When monoclinic As1 Hf2 Mg2 Pt4 Sb3 [C2, monoclinic] is calculated with PET-OMAD-S (machine-learned potential), the bulk modulus is 113 GPa. We ran PBEsol on Cs2HfBr2Cl3I [Fmm2] and found that its bulk modulus is 10 GPa. We ran PET-OMat-S (machine-learned potential) on CaLi4AsP [P2/m] and found that its bulk modulus is 42 GPa. When HfTi3Mn2 [P4/mmm] is calculated with PET-OMat-S (machine-learned potential), the bulk modulus is 124 GPa. When CaNiAsN [P4/nmm] is calculated with PBEsol, the bulk modulus is 112 GPa. When trigonal Ag1 Mg7 Pd2 [P3m1, trigonal] is calculated with PBEsol, the bulk modulus is 58 GPa. When tetragonal germanium (Ge) [P43212, tetragonal] is calculated with r2SCAN, the bulk modulus is 64 GPa. In the lab, it shows a bulk modulus of 76 GPa (Ge-III, st12, pressure derivative fixed at 5, compression). We ran MACE-MPA-0 (machine-learned potential) on orthorhombic Ca5 Hf1 O8 Sr1 [Immm, orthorhombic] and found that its bulk modulus is 100 GPa. When hexagonal Ba1 Rh3 Zn2 [P6/mmm, hexagonal] is calculated with PBEsol, the bulk modulus is 125 GPa. We ran PBEsol on CuAu-ordered copper indium disulfide [P-4m2, tetragonal] and found that its bulk modulus is 77 GPa. In experiments on CuInS2 (chalcopyrite, I-42d), the bulk modulus is 71.1 GPa. We ran PET-MAD-S 1.6+D3(BJ) (machine-learned potential) on monoclinic Li2 Mg1 Na2 Te4 Zn1 [Cm, monoclinic] and found that its bulk modulus is 28 GPa. We ran r2SCAN on BeZnGe2As4 [I-4] and found that its bulk modulus is 75 GPa.